Simulation summary

Within DFT (PBEsol), Mg2ZrZn6 (P6/mmm) (remark: without LO-TO splitting) is found to have a highest zone-center phonon of 216 cm⁻¹.
tetragonal Pd3Zr (#139) was studied in PET-OMAD-S (machine-learned potential) (remark: without LO-TO splitting), where its highest zone-center phonon equals 182 cm⁻¹.
monoclinic Hg2SSe3Te2 (#8) (+1.5% (001) biaxial strain) was studied in PET-OMat-S+D3(BJ) (machine-learned potential) (remark: without LO-TO splitting), where its highest zone-center phonon equals 281 cm⁻¹.
Within r2SCAN+D3(BJ), tetragonal BaCu2O2 (#141) (remark: without LO-TO splitting) is found to have a highest zone-center phonon of 616 cm⁻¹.
Within DFT (PBEsol), cubic KO2Rh (#227) (remark: without LO-TO splitting) is found to have a highest zone-center phonon of 558 cm⁻¹.
Within r2SCAN+rVV10, rhombohedral GeSSc2Te3 (#160) (+1% (0001) biaxial strain) (remark: without LO-TO splitting) is found to have a highest zone-center phonon of 282 cm⁻¹.
GaNbO4 (I-4m2) was studied in MACE-MPA-0+D3(BJ) (machine-learned potential) (remark: without LO-TO splitting), where its highest zone-center phonon equals 640 cm⁻¹.
MnP-type GePt (+3% (001) biaxial strain) was studied in PET-OMat-S (machine-learned potential) (remark: without LO-TO splitting), where its highest zone-center phonon equals 231 cm⁻¹.